First-principles data

When a defect pair of a Ga vacancy defect and As substituting for N in GaN is calculated with HSE06 (remark: As_N–v_Ga can rearrange into a lower defect), the complex binding energy (Fermi level at the conduction band minimum, positive = bound) is 1.82 eV. When As$_{2}$Te$_{3}$ [P2$_{1}$/m, No. 11] is calculated with r2SCAN+rVV10, the exfoliation energy per unit area is 21.0 meV/Å², the energy cost per atom of exfoliating a layer is 60 meV atom⁻¹ and the depth of the monolayer valence band maximum below the vacuum level is 5.08 eV.